a free-standing (112) slab of tetragonal (P42/nmc) ZrO2 with 4 cation layers (indexed on a 3.6 × 3.6 × 5.2 Å cell, bare) was studied in r²SCAN+rVV10 (remark: not checked against measurements; the film left that phase as it relaxed, and what it became depends on the search), where its mean bond length of surface oxygen with 3 cation neighbours equals 2.15 Å and its avg. Bader charge of surface O (CN = 3) equals -1.31 e. Within ωB97X-D3(BJ), the product adduct of the vapor-phase abstraction step IrCl3 + SiH3 → IrCl2 + SiH3Cl (quartet) is found to have a molar entropy at 298 K and 1 bar referenced to the isolated reactants of -129.9 J/(mol K), an overall charge on the first reactant's atoms by Hirshfeld (stockholder) partitioning of -0.18 e and a net spin population (α − β) on the first reactant moiety of 2.99. Within HSE06 on r²SCAN geometries, an In atom (bonded to 5 O; 3.74 Å from the defect) at interstitial H (charge -1; as a hydroxyl; nearest metals Ga at 2.5 Å, In at 2.7 Å, Zn at 3.0 Å, In at 3.4 Å and In at 3.5 Å) in a-InGaZnO4 (cooling rate 270 K/ps) (remark: such values missed their lab check, which had only other elements; a learned potential made the glass; it may ionize in a larger cell; metals trap two of the electrons, and in HSE06 such forms are almost never as stable as charge +1) is found to have a quadrupole coupling constant C_Q of ¹¹⁵In of -247 MHz. Within PBEsol, the Σ5 (210)[001] symmetric tilt grain boundary in C11b WSi2 (remark: not checked against measurements) is found to have a grain-boundary energy, γGB of 1.703 J/m². Within r2SCAN, a C interstitial (C_i) in beta-gallium oxide (C2/m) (charge +4, Cs symmetry, local vibrational mode: the 2nd highest of 4 found about its light atoms) (remark: its lab check passed, but had no case like this; further local modes may be missing) is found to have a harmonic frequency of 1377 cm⁻¹ and an ω_harm (¹²C → ¹³C at the defect's C) of 1338 cm⁻¹. Within collision-limit rate theory on PW6B95-D3(BJ)//ωB97X-D3(BJ), the gas-phase ligand-exchange reaction HfF4 + BH3 → HfHF3 + BH2F (remark: not checked against measurements; no saddle was found, and the real rate may be far lower) is found to have a log10 of an upper limit on the rate constant (cm³ molecule⁻¹ s⁻¹) at 100 °C in the high-pressure limit of -16.6, a log10 of an upper limit on the rate constant (cm³ molecule⁻¹ s⁻¹) at 200 °C in the high-pressure limit of -14.8, a log10 of an upper limit on the rate constant (cm³ molecule⁻¹ s⁻¹) at 300 °C in the high-pressure limit of -13.6 and a log10 of an upper limit on the rate constant (cm³ molecule⁻¹ s⁻¹) at 400 °C in the high-pressure limit of -12.7. Within HSE06 on r²SCAN+rVV10 geometries, H dopant on the O site at the 180° (100) domain wall in orthorhombic Pca2_1 HfO2 (with the tetragonal pattern reversed and the polar layers in register, charge +1, defect at (0.25, 0.75, 0.25) of the non-polar parent's cell, 3-fold O site, one defect per 51 Å² of wall) (remark: not checked against measurements; the wall slides freely from some places; uncorrected for its images' field, which can attract the wall) is found to have an Eb to the domain wall (positive if attractive) of 0.450 eV. atomic Cl adsorbed on Al/Sc-terminated Al3Sc(111) precovered with 13.8 Al per nm² (1.16 nm² cell) was studied in rev-vdW-DF2, where its adsorbate net charge from Bader charge analysis equals -0.83 e, its adsorption-induced work function change equals 0.33 eV and its top harmonic vibrational frequency of the adsorbed species equals 266 cm⁻¹.